ordered Mg<sub>0.75</sub>Hg<sub>0.25</sub>Se in P-43m; DD-r2SCANH with spin-orbit coupling; excess of the least direct gap over the band gap by DD-r2SCANH: 0.00 eV
Pd<sub>8</sub>Ge(411) surface in I4/mmm; r2SCAN+rVV10; work function: 5.00 eV